Pt substituting for one Ni atom 3.4 Å beneath the (100) surface of ferromagnetic Ni; RPBE on rescaled rev-vdW-DF2 geometries (remark: the same calculation in rev-vdW-DF2 missed its lab check on pure metals); Pt_Ni defect formation energy (μ_Pt from solid Pt, μ_Ni from ferromagnetic bulk Ni) -0.22 eV; impurity segregation energy, E(this site) − E(same site type 5.2 Å deep) -0.01 eV